{"formula": "hexagonal CuAgV4C2", "sg": "#187", "xc": "DFT (PBEsol)", "formation energy [eV atom⁻¹]": -0.29}